Simulation summary

compound & space group & system & functional & remark & result \\
\hline
tetragonal Nb$_4$N$_3$ (niobium nitride) & I4/mmm, No. 139 & Li diffusion by exchange with a vacancy, Nb-site substitutional–vacancy pair, vacancy also on the Nb site & RPBE on r2SCAN geometries & not checked against measurements; activation energies built on it missed their lab check & in-plane migration barrier, (001) plane 3.29 eV; upper bound on the migration barrier for three-dimensional diffusion 4.00 eV; peak energy of the highest impurity–vacancy exchange step, measured from the most strongly bound impurity–vacancy pair 1.42 eV \\
V2AlC & P63/mmc & Au migration by the vacancy mechanism, on Al's site, paired with a vacancy of Al & RPBE on r2SCAN geometries & not checked against measurements; activation energies built on it missed their lab check & in-plane migration barrier, (001) plane 0.70 eV; peak energy of the highest impurity–vacancy exchange step, measured from the most strongly bound impurity–vacancy pair 0.65 eV \\
tetragonal Ti$_2$CN & I4$_1$/amd, No. 141 & Fe diffusion by exchange with a vacancy, ordered alloy, substitutional on the Ti site, paired with a Ti vacancy & RPBE on r2SCAN geometries & not checked against measurements; activation energies built on it missed their lab check & E$_m$ (3D) 3.37 eV; peak energy of the highest impurity–vacancy exchange step, measured from the most strongly bound impurity–vacancy pair 2.03 eV \\
hexagonal Ti$_2$AlC (titanium aluminum carbide) & P6$_3$/mmc, No. 194 & Pd diffusion by exchange with a vacancy, Al-site substitutional–vacancy pair, vacancy also on the Al site & RPBE on r2SCAN geometries & not checked against measurements; activation energies built on it missed their lab check & in-plane migration barrier, (001) plane 0.85 eV; peak energy of the highest impurity–vacancy exchange step, measured from the most strongly bound impurity–vacancy pair 0.19 eV \\
diffusion of the pair of substitutional Al and a vacancy on Si sites along the coincidence interface of tetragonal WSi2(110) with Ti-terminated TiN(111) & - & matched at 4:9 surface cells, rotated by 0.2°, TiN strained by 1.2% and 0.4% & DFT-PBEsol & the same calculation in r2SCAN missed its lab check; an idealized interface & ΔE$_m$ ([$\bar{1}$11]) 1.99 eV; E$_m$ (in-plane, ⊥ [$\bar{1}$11]) 1.99 eV; lowest-direction migration energy relative to bulk 1.32 eV; migration barrier in the easiest direction minus the bulk's, plus the segregation energy 0.96 eV \\
cubic intermetallic ScAl & Pm$\bar{3}$m, No. 221 & Hf diffusion by exchange with a vacancy, Sc-site substitutional–vacancy pair, vacancy also on the Sc site & RPBE on r2SCAN geometries & not checked against measurements; the whole cell distorts, so it may depend on the cell's size; activation energies built on it missed their lab check & E$_m$ (3D) 1.49 eV; peak energy of the highest impurity–vacancy exchange step, measured from the most strongly bound impurity–vacancy pair 1.49 eV \\
rutile SnO2 & P42/mnm & Zr migration by the vacancy mechanism, path: the lowest for long-range travel, on Sn's site, paired with a vacancy of Sn, charge -4 & DFT-PBEsol & not checked against measurements & migration energy ΔE$_m$ 3.20 eV; volume of migration, defined as +∂E$_m$/∂p -2.8 Å3; strain derivative of the migration barrier for biaxial strain in the (001) plane (tensile positive) 10 meV/%; lowest (signed) strain coefficient of the migration energy among orientations, under uniaxial tension along [100] -78 meV/%; largest (most positive) strain coefficient of the migration energy among orientations, under uniaxial tension along [100] 82 meV/% \\
IrSi & Pnma & In migration by the interstitial mechanism, axes b < a < c & RPBE on r2SCAN geometries & not checked against measurements & migration barrier E$_m$ (∥ [010]) 2.03 eV; E$_m$ (3D) 2.52 eV; solution energy at the highest saddle point, relative to bulk In 4.82 eV \\
diffusion of the pair of substitutional W and a vacancy on Cu sites in bulk θ-CuAl2 & - & - & DFT-PBEsol & not checked against measurements; the defect's lowest form includes an antisite, and might come apart; a path might leave an antisite behind & activation barrier for migration 0.85 eV \\
CaF2 & Fm-3m & Ni migration by the vacancy mechanism, path: the lowest for long-range travel, on Ca's site, paired with a vacancy of Ca, charge -2 & DFT-HSE06 & not checked against measurements & migration energy ΔE$_m$ 1.46 eV \\
diffusion of the pair of substitutional S and a vacancy on Si sites in bulk tetragonal MoSi2 & - & - & r2SCAN+rVV10 & the same calculation in r2SCAN missed its lab check & activation barrier for migration 1.17 eV \\
hexagonal TaN (tantalum nitride) & P$\bar{6}$2m, No. 189 & migration of the Al interstitial & optB86b-vdW on r2SCAN geometries & not checked against measurements; a lower path may be missing & migration barrier E$_m$ (∥ [001]) 1.69 eV; E$_m$ (3D) 2.09 eV \\
Ti2AlN & P63/mmc & Cr migration by the interstitial mechanism & DFT-r2SCAN & not checked against measurements & in-plane migration barrier, (001) plane 0.29 eV; upper bound on the migration barrier for three-dimensional diffusion 5.64 eV; solution energy at the highest saddle point, relative to bulk Cr 3.40 eV \\
hexagonal MoC (molybdenum carbide) & P$\bar{6}$m2, No. 187 & Na diffusion by exchange with a vacancy, Mo-site substitutional–vacancy pair, vacancy also on the Mo site & RPBE on r2SCAN geometries & not checked against measurements; activation energies built on it missed their lab check & in-plane migration barrier, (001) plane 3.47 eV; upper bound on the migration barrier for three-dimensional diffusion 3.69 eV; peak energy of the highest impurity–vacancy exchange step, measured from the most strongly bound impurity–vacancy pair 1.38 eV \\
hexagonal HfB$_2$ (hafnium boride) & P6/mmm, No. 191 & Mg diffusion by exchange with a vacancy, Hf-site substitutional–vacancy pair, vacancy also on the Hf site & DFT-r2SCAN & not checked against measurements; activation energies built on it missed their lab check & in-plane migration barrier, (001) plane 5.78 eV; upper bound on the migration barrier for three-dimensional diffusion 9.03 eV; peak energy of the highest impurity–vacancy exchange step, measured from the most strongly bound impurity–vacancy pair 2.42 eV \\
C-type Y$_2$O$_3$ & - & migration of the As interstitial, path: the lowest for long-range travel, charge +3 & DFT-r2SCAN & not checked against measurements & migration energy ΔE$_m$ 2.00 eV; volume of migration, defined as +∂E$_m$/∂p 6.6 Å3; lowest slope of migration energy vs. tensile biaxial strain in the (001) plane among hop orientations -152 meV/%; highest slope of migration energy vs. tensile biaxial strain in the (001) plane among hop orientations -11 meV/%; lowest (signed) strain coefficient of the migration energy among orientations, under uniaxial tension along [110] -106 meV/%; largest (most positive) strain coefficient of the migration energy among orientations, under uniaxial tension along [110] 52 meV/% \\
cubic RuSi (ruthenium silicide) & Pm$\bar{3}$m, No. 221 & Ru vacancy diffusion, host-atom diffusion & optB86b-vdW on r2SCAN geometries & not checked against measurements; sensitive to the numerical settings; activation energies built on it missed their lab check & E$_m$ (3D) 3.75 eV \\
B4 ZnO & - & vacancy-assisted diffusion of substitutional S on O sites, path: the lowest for long-range travel within one plane, charge +2 & DFT-r2SCAN & not checked against measurements & migration energy ΔE$_m$ 1.49 eV \\
cubic NbC (niobium carbide) & Fm$\bar{3}$m, No. 225 & Ge diffusion by exchange with a vacancy, C-site substitutional–vacancy pair, vacancy also on the C site & PBEsol on r2SCAN geometries & not checked against measurements; the ideal crystal is unstable in this method; activation energies built on it missed their lab check & E$_m$ (3D) 3.27 eV; peak energy of the highest impurity–vacancy exchange step, measured from the most strongly bound impurity–vacancy pair 3.27 eV \\
cubic intermetallic RhAl & Pm$\bar{3}$m, No. 221 & Au diffusion by exchange with a vacancy, Rh-site substitutional–vacancy pair, vacancy also on the Rh site & DFT-r2SCAN & not checked against measurements; an upper bound; activation energies built on it missed their lab check & E$_m$ (3D) 3.66 eV; peak energy of the highest impurity–vacancy exchange step, measured from the most strongly bound impurity–vacancy pair 2.54 eV \\
diffusion of the pair of substitutional P and a vacancy on Al sites along the Σ3 (112)[1-10] symmetric tilt grain boundary in L12 Al3Sc & - & - & DFT-r2SCAN & not checked against measurements & ΔE$_m$ ([1$\bar{1}$0]) 1.45 eV; ΔE$_m$ ([11$\bar{1}$]) 1.75 eV; lowest-direction migration energy relative to bulk 0.16 eV; migration barrier in the easiest direction minus the bulk's, plus the segregation energy -1.39 eV \\
hexagonal NbN (niobium nitride) & P$\bar{6}$m2, No. 187 & La diffusion by exchange with a vacancy, Nb-site substitutional–vacancy pair, vacancy also on the Nb site & PBEsol on r2SCAN geometries & not checked against measurements; activation energies built on it missed their lab check & in-plane migration barrier, (001) plane 3.62 eV; upper bound on the migration barrier for three-dimensional diffusion 3.80 eV; peak energy of the highest impurity–vacancy exchange step, measured from the most strongly bound impurity–vacancy pair 1.37 eV \\
ZrSi2 & Cmcm & Ni migration by the vacancy mechanism, on Si's site, paired with a vacancy of Si, axes c < a < b & PBEsol on r2SCAN geometries & not checked against measurements; activation energies built on it missed their lab check & migration barrier E$_m$ (∥ [001]) 0.96 eV; upper bound on E$_m$ for in-plane migration in (010) 1.12 eV; upper bound on the migration barrier for three-dimensional diffusion 1.82 eV; peak energy of the highest impurity–vacancy exchange step, measured from the most strongly bound impurity–vacancy pair 0.94 eV \\
cubic WN (tungsten nitride) & Pm$\bar{3}$m, No. 221 & migration of the Hf interstitial & optB86b-vdW on r2SCAN geometries & not checked against measurements; a lower path may be missing & E$_m$ (3D) 6.17 eV; solution energy at the highest saddle point, relative to bulk Hf 4.65 eV \\
cubic ZrN (zirconium nitride) & Fm$\bar{3}$m, No. 225 & Fe diffusion by exchange with a vacancy, N-site substitutional–vacancy pair, vacancy also on the N site & PBEsol on r2SCAN geometries & not checked against measurements; activation energies built on it missed their lab check & E$_m$ (3D) 2.70 eV; peak energy of the highest impurity–vacancy exchange step, measured from the most strongly bound impurity–vacancy pair 1.92 eV \\
trigonal intermetallic Ni$_2$Al$_3$ & P$\bar{3}$m1, No. 164 & Y diffusion by exchange with a vacancy, Ni-site substitutional–vacancy pair, vacancy also on the Ni site & PBEsol on r2SCAN geometries & not checked against measurements; activation energies built on it missed their lab check & in-plane migration barrier, (001) plane 3.08 eV; upper bound on the migration barrier for three-dimensional diffusion 3.24 eV; peak energy of the highest impurity–vacancy exchange step, measured from the most strongly bound impurity–vacancy pair 3.08 eV \\
monoclinic ZrO$_2$ & P2$_1$/c, No. 14 & migration of the Hf interstitial, path: the lowest for long-range travel along one line, charge +2 & DFT-r2SCAN & not checked against measurements & migration energy ΔE$_m$ 2.45 eV \\
tetragonal intermetallic Ru$_2$Al$_3$ & I4/mmm, No. 139 & In diffusion by exchange with a vacancy, Ru-site substitutional–vacancy pair, vacancy also on the Ru site & optB86b-vdW on r2SCAN geometries & not checked against measurements; an upper bound; activation energies built on it missed their lab check & in-plane migration barrier, (001) plane 3.23 eV; upper bound on the migration barrier for three-dimensional diffusion 6.17 eV; peak energy of the highest impurity–vacancy exchange step, measured from the most strongly bound impurity–vacancy pair 2.18 eV \\
Zr & P63/mmc & Be migration by the interstitial mechanism & RPBE on r2SCAN geometries & not checked against measurements; activation energies built on it missed their lab check & E$_m$ (3D) 0.70 eV \\
Mo2N & I41/amd & Re migration by the interstitial mechanism & optB86b-vdW on r2SCAN geometries & not checked against measurements; the host's order may not be its lowest; the perfect host can distort, which makes this less sure; a lower, disordered structure isn't counted & E$_m$ (3D) 0.60 eV; solution energy at the highest saddle point, relative to bulk Re 7.28 eV \\
hexagonal NbSi$_2$ (niobium silicide) & P6$_2$22, No. 180 & migration of the Mn interstitial & RPBE on r2SCAN geometries & not checked against measurements & migration barrier E$_m$ (∥ [001]) 1.86 eV; E$_m$ (3D) 2.15 eV; solution energy at the highest saddle point, relative to bulk Mn 3.70 eV \\
trigonal W$_2$C (tungsten carbide) & P$\bar{3}$1m, No. 162 & migration of the Re interstitial & DFT-r2SCAN & not checked against measurements & in-plane migration barrier, (001) plane 0.54 eV; E$_m$ (3D) 1.58 eV; solution energy at the highest saddle point, relative to bulk Re 6.73 eV \\